Relaxed structures from a DFT study of the aqueous cleavage of the Hf-O bond of HfF3-OSi(OH)3 (a cluster model of a silicate of Hf) by HF with H3O⁺; 3 further explicit waters, its parts already together

They can include metastable forms and fragments. Learned potentials proposed many of the starting structures.

The reactants' complex (4 F, 13 H, 1 Hf, 8 O and 1 Si atoms, charge +1, singlet), relaxed in B3LYP-D4 in a continuum of water:
27
pbc="F F F"
O 1.536 -1.457 0.939
Si 1.911 -0.183 -0.038
O 2.312 -0.653 -1.559
O 3.192 0.636 0.55
O 0.549 0.677 -0.179
Hf -0.98 1.283 -1.507
F -1.96 2.314 -0.095
F -0.1 2.907 -2.187
F -2.407 1.221 -2.871
F -1.44 -0.328 3.233
O -0.471 1.691 1.996
O 0.173 0.029 -2.955
O -1.044 -1.865 1.435
O -1.956 -0.589 -0.78
H 2.225 -2.066 1.249
H 3.166 -1.06 -1.771
H 3.237 0.857 1.493
H -1.295 -1.038 2.493
H 0.059 1.254 1.236
H -0.87 0.943 2.548
H -1.216 2.124 1.506
H 0.191 0.236 -3.903
H 1.072 -0.292 -2.683
H -0.059 -1.862 1.278
H -1.314 -2.785 1.593
H -2.837 -0.896 -1.044
H -1.675 -1.098 0.024

The products' complex (4 F, 13 H, 1 Hf, 8 O and 1 Si atoms, charge +1, singlet), relaxed in B3LYP-D4 in a continuum of water:
27
pbc="F F F"
O 3.898 0.581 0.975
Si 2.32 0.543 0.594
O 1.865 -0.977 0.272
O 1.527 1.229 1.869
O 1.902 1.439 -0.717
Hf -1.765 -0.237 -2.063
F -1.402 -1.818 -3.197
F -2.529 0.867 -3.5
F -3.508 -0.813 -1.345
F -1.575 1.27 -0.708
O -1.711 -1.237 2.093
O -0.801 -1.526 -0.423
O -1.093 1.257 1.788
O 0.306 0.402 -2.566
H 4.546 0.113 0.426
H 0.947 -1.161 -0.028
H 1.846 1.072 2.772
H -1.299 1.35 0.804
H 1.995 2.405 -0.709
H -1.205 -1.732 2.76
H -2.647 -1.436 2.266
H -1.185 -1.473 0.498
H -0.754 -2.474 -0.638
H -0.086 1.301 1.875
H -1.363 0.302 2.02
H 0.921 0.831 -1.909
H 0.85 -0.082 -3.208

An intermediate (4 F, 13 H, 1 Hf, 8 O and 1 Si atoms, charge +1, singlet), relaxed in B3LYP-D4 in a continuum of water:
27
pbc="F F F"
O 2.795 1.267 -0.546
Si 1.265 1.296 -1.068
O 0.922 0.179 -2.212
O 0.852 2.736 -1.694
O 0.29 0.875 0.225
Hf 0.581 -0.12 2.289
F 1.016 -1.12 3.913
F 0.057 1.575 3.133
F -1.339 -0.771 2.196
F 2.487 0.432 1.962
O -0.308 -2.072 -1.29
O -2.244 1.355 -0.447
O -2.406 -1.224 -0.1
O 1.039 -1.897 1.011
H 2.945 0.966 0.378
H 1.218 0.293 -3.128
H 1.125 3.553 -1.247
H -0.329 -2.853 -1.865
H -2.777 1.883 0.171
H -2.073 -1.179 0.846
H 0.121 -1.34 -1.798
H -0.679 1.079 0.052
H -1.62 -1.605 -0.646
H -2.486 -0.25 -0.359
H -2.352 1.771 -1.318
H 1.338 -2.74 1.389
H 0.563 -2.086 0.155

An intermediate (4 F, 13 H, 1 Hf, 8 O and 1 Si atoms, charge +1, singlet), relaxed in B3LYP-D4 in a continuum of water:
27
pbc="F F F"
O -3.051 0.748 -1.412
Si -1.684 1.066 -0.583
O -2.013 2.069 0.698
O -0.666 1.791 -1.658
O -0.914 -0.187 0.037
Hf 0.436 -1.423 0.866
F 0.676 -2.541 -0.797
F -0.757 -2.791 1.674
F 0.412 -0.363 2.638
F 2.063 -0.308 0.314
O 1.739 0.792 -1.998
O 1.372 -1.414 -3.15
O -1.005 1.657 3.004
O 2.089 -2.66 1.846
H -3.838 0.433 -0.942
H -2.553 2.868 0.583
H -0.978 2.496 -2.247
H 1.584 -0.085 -2.556
H 1.066 -1.942 -2.376
H -0.402 0.836 2.889
H 1.962 0.46 -1.078
H 0.839 1.242 -1.917
H -0.448 2.41 3.276
H -1.419 1.874 2.085
H 0.632 -1.412 -3.778
H 2.965 -2.293 2.053
H 1.893 -3.322 2.53

An intermediate (4 F, 13 H, 1 Hf, 8 O and 1 Si atoms, charge +1, singlet), relaxed in B3LYP-D4 in a continuum of water:
27
pbc="F F F"
O 2.785 1.229 -0.519
Si 1.255 1.277 -1.042
O 0.895 0.159 -2.18
O 0.872 2.72 -1.681
O 0.273 0.885 0.252
Hf 0.554 -0.141 2.312
F 0.945 -1.061 3.994
F 0.055 1.587 3.101
F -1.347 -0.82 2.177
F 2.482 0.297 1.957
O -0.335 -2.087 -1.261
O -2.259 1.359 -0.443
O -2.445 -1.22 -0.115
O 0.965 -1.966 1.075
H 2.938 0.883 0.388
H 1.212 0.254 -3.091
H 1.149 3.534 -1.231
H -0.345 -2.87 -1.833
H -2.805 1.883 0.166
H -2.118 -1.188 0.832
H 0.103 -1.356 -1.763
H -0.694 1.091 0.077
H -1.657 -1.61 -0.652
H -2.507 -0.243 -0.369
H -2.355 1.778 -1.316
H 1.881 -2.268 0.96
H 0.5 -2.107 0.203

An intermediate (4 F, 13 H, 1 Hf, 8 O and 1 Si atoms, charge +1, singlet), relaxed in B3LYP-D4 in a continuum of water:
27
pbc="F F F"
O -2.41 -1.482 0.14
Si -0.865 -2.032 0.573
O -0.888 -2.512 2.128
O -0.437 -3.291 -0.356
O 0.044 -0.749 0.225
Hf -0.186 1.29 0.921
F 1.706 1.585 0.385
F -1.094 0.313 2.438
F -1.039 3.058 1.193
F -2.29 0.86 0.136
O 1.76 1.088 -2.846
O -0.317 1.861 -1.261
O 1.956 -1.009 -1.364
O 0.966 1.789 2.816
H -3.221 -1.924 0.445
H -1.037 -1.791 2.766
H -0.615 -4.201 -0.074
H -2.472 -0.217 0.116
H 1.139 -0.922 -0.694
H 2.539 1.67 -2.824
H 1.565 0.941 -3.787
H 0.426 1.625 -1.873
H -1.147 1.7 -1.738
H 1.848 -1.824 -1.886
H 1.921 -0.214 -2.005
H 1.673 2.455 2.783
H 0.476 1.932 3.643

An intermediate (4 F, 13 H, 1 Hf, 8 O and 1 Si atoms, charge +1, singlet), relaxed in B3LYP-D4 in a continuum of water:
27
pbc="F F F"
O -2.394 -1.582 0.267
Si -0.864 -2.174 0.601
O -0.72 -2.662 2.135
O -0.498 -3.47 -0.29
O 0.039 -0.853 0.22
Hf -0.181 1.29 1.001
F 1.746 1.328 0.584
F -0.978 0.174 2.454
F -1.099 3.027 1.134
F -2.27 0.779 0.213
O 1.805 1.168 -2.821
O -0.193 1.773 -1.171
O 1.897 -1.183 -1.428
O 0.822 2.05 2.888
H -3.205 -2.033 0.558
H -0.794 -1.964 2.809
H -0.602 -3.461 -1.254
H -2.455 -0.26 0.214
H 0.816 -0.985 -0.482
H 2.582 1.747 -2.761
H 1.575 1.139 -3.765
H 0.552 1.567 -1.803
H -1.013 1.841 -1.684
H 1.73 -1.939 -2.013
H 1.93 -0.388 -2.015
H 1.515 2.725 2.785
H 0.257 2.345 3.623

The products' complex (4 F, 13 H, 1 Hf, 8 O and 1 Si atoms, charge +1, singlet), relaxed in B3LYP-D4 in a continuum of water:
27
pbc="F F F"
O 0.249 0.337 -2.393
Si -1.239 0.814 -1.912
O -1.717 -0.484 -1.038
O -2.272 1.221 -3.093
O -1.04 2.161 -0.994
Hf 1.957 -1.768 0.878
F 3.89 -2.064 0.601
F 1.511 -3.696 0.756
F 2.02 -1.629 2.842
F 2.21 0.241 0.559
O -0.898 0.696 2.841
O -0.218 -1.313 1.113
O 0.507 2.036 1.128
O 1.492 -1.746 -1.299
H 0.846 0.956 -2.841
H -2.651 -0.585 -0.796
H -2.575 0.562 -3.737
H -1.842 0.922 2.898
H -0.496 -0.67 1.811
H -0.063 1.593 1.848
H -1.739 2.833 -0.933
H -0.572 0.687 3.756
H 1.219 1.361 0.883
H -0.084 2.15 0.317
H -0.754 -1.093 0.312
H 1.205 -2.548 -1.763
H 1.053 -0.97 -1.743

The reactants' complex (4 F, 13 H, 1 Hf, 8 O and 1 Si atoms, charge +1, singlet), relaxed in B3LYP-D4 in a continuum of water:
27
pbc="F F F"
O -3.219 -1.247 -0.002
Si -2.012 -0.631 0.891
O -2.158 0.969 1.202
O -1.887 -1.436 2.29
O -0.582 -0.683 0.033
Hf -0.027 0.498 -1.854
F -1.995 0.305 -2.086
F 0.426 1.802 -3.234
F 1.797 -0.078 -1.403
F 1.848 2.851 0.839
O 1.516 -1.369 1.402
O -0.292 2.133 -0.433
O 2.987 0.931 1.684
O 0.005 -1.293 -3.143
H -3.279 -0.923 -0.918
H -2.978 1.344 1.561
H -1.951 -2.403 2.316
H 2.349 2.001 1.194
H 0.239 -0.978 0.556
H 2.035 -2.055 0.949
H 1.281 -1.753 2.264
H 0.521 2.455 0.051
H -0.991 1.97 0.248
H 2.462 0.097 1.576
H 3.817 0.787 1.201
H -0.732 -1.582 -3.707
H 0.818 -1.71 -3.476

The reactants' complex (4 F, 13 H, 1 Hf, 8 O and 1 Si atoms, charge +1, singlet), relaxed in B3LYP-D4 in a continuum of water:
27
pbc="F F F"
O 1.533 1.495 1.58
Si 2.135 0.675 0.265
O 2.441 -0.898 0.641
O 3.562 1.315 -0.195
O 0.963 0.69 -0.819
Hf -0.751 0.737 -1.847
F -1.916 1.279 -0.249
F -0.61 2.598 -2.486
F -0.19 -0.06 -3.573
F -1.04 -1.307 2.787
O -0.979 1.195 2.111
O -2.823 0.554 -2.768
O 0.185 -2.325 0.968
O -1.182 -1.363 -1.157
H 2.105 1.675 2.344
H 3.208 -1.126 1.191
H 3.641 2.273 -0.328
H -0.514 -1.77 2.043
H -1.059 0.243 2.42
H 0.016 1.365 1.96
H -1.417 1.249 1.2
H -2.985 0.068 -3.593
H -3.633 0.485 -2.235
H 1.089 -1.917 0.889
H 0.307 -3.285 1.045
H -1.404 -2.066 -1.788
H -0.68 -1.777 -0.406
